First-principles data

RPBE gives a single Mn adatom on 1.5% biaxially tensile-strained Cu(110) (remark: the same calculation in r2SCAN+rVV10 missed its lab check on metal adatoms) an E_ads (vs. isolated atom, negative = bound) of -2.480 eV.
RPBE gives Pt_1 on Pd(100) (remark: the same calculation in r2SCAN+rVV10 missed its lab check on metal adatoms; the slab's magnetism may be an artefact) an E_ads (vs. isolated atom, negative = bound) of -4.025 eV.
r2SCAN+rVV10 predicts that Si_1 on Rh(100) (remark: not checked against measurements; the program warned about an electronic state) has an E_ads (vs. isolated atom, negative = bound) of -7.021 eV.
HSE06+D3(BJ)//r2SCAN+rVV10 gives an isolated Ge adatom on the fully condensed, siloxane-capped α-quartz SiO2(0001) surface (remark: not checked against measurements) an E_ads (vs. isolated atom, negative = bound) of -0.436 eV.
r2SCAN+rVV10 predicts that a Hf monomer on bare NiAl(110) (remark: this method missed its lab check on metal adatoms) has an E_ads (vs. isolated atom, negative = bound) of -5.105 eV.
r2SCAN+rVV10 predicts that a lone In atom adsorbed on Cl-covered Si(100)-2×1 (two Cl per dimer, one on each Si atom) (remark: this method missed its lab check on metal adatoms; may depend on the cell and k-mesh) has an E_ads (vs. isolated atom, negative = bound) of -1.721 eV.
PBEsol predicts that Ga_1 on W(100) (remark: the same calculation in r2SCAN+rVV10 missed its lab check on metal adatoms) has an E_ads (vs. isolated atom, negative = bound) of -4.770 eV.
PBEsol gives Nb_1 on Mg(0001) (remark: the same calculation in r2SCAN+rVV10 missed its lab check on metal adatoms) an E_ads (vs. isolated atom, negative = bound) of -2.988 eV.
PBEsol gives a single Pt adatom on graphene under 1.5% of biaxial tension (remark: the same calculation in r2SCAN+rVV10 missed its lab check on metal adatoms) an E_ads (vs. isolated atom, negative = bound) of -2.220 eV.
rev-vdW-DF2 predicts that a single Pd adatom on monolayer 1T-SnS2 (remark: the same calculation in r2SCAN+rVV10 missed its lab check on metal adatoms) has an E_ads (vs. isolated atom, negative = bound) of -3.413 eV.